DFT results

formula & space group & system & method & remark & result \\
\hline
AlF$_6$RbSn & No. 1 & on the lattice of CsSnAlF6 & DD-r2SCANH & - & theoretical direct gap E$_g$,dir 8.608 eV \\
Ge$_3$Pb$_3$Sn$_4$ & No. 160 & - & HSE06 & - & theoretical bandgap 0.0 eV \\
HfPtSi & No. 216 & - & GGA-PBEsol & doubtful: two programs disagree under PBEsol & Tr(κ$_L$)/3 at 300 K 26.50 W/mK; mean phonon thermal conductivity κ$_{ph}$ at 300 K, excluding phonon-isotope scattering 27.33 W/mK \\
OSc$_3$Sn & No. 221 & - & r²SCAN & - & a-axis length 4.434 Å; mass per unit volume 5.136 g/cm3; mean distance to the closest neighbouring atom 2.400 Å \\
AlCd$_2$NaS$_4$ & No. 121 & - & MACE-MPA-0 (machine-learned potential) & - & Voigt–Reuss–Hill shear modulus 14.35 GPa; modulus of elasticity (Hill average) 38.56 GPa; elastic stiffness c11 68.18 GPa; elastic stiffness c12 35.85 GPa; elastic stiffness c13 38.24 GPa; elastic stiffness c33 38.11 GPa \\
Co$_6$HfSc$_4$Zr & No. 139 & - & HSE06 & - & average DOS within approximately ±0.4 eV of the Fermi level 0.374 states/eV per atom; spin polarisation in the vicinity of the Fermi level 16.27 %; maximum site-projected spin moment 1.532 μ_B; mixing energy relative to Sc$_2$ZrCo$_3$ and Sc$_2$HfCo$_3$ in the P4/mmm structure 0.180 meV atom⁻¹ \\
TiAl3-type Pd$_3$Ta & - & +1.2% uniaxial strain along [100] & EAM (force field) & without LO-TO splitting & highest optical phonon frequency at Γ 191 cm-1 \\
Ca$_2$HfOS$_3$ & No. 71 & - & LAK & - & mean atomic volume 21 Å3/atom \\